Simulation summary

We ran HSE on HfNbRuZn (I4/mmm, tetragonal) (+3.38% shear strain between [001] and [110]) (remark: without LO-TO splitting) and found that its highest Γ-point phonon frequency is 221 cm-1.

When Li₃AuSe₂ (R3̄c, rhombohedral) is calculated with GGA-PBEsol (remark: without LO-TO splitting), the highest Γ-point phonon frequency is 319 cm-1.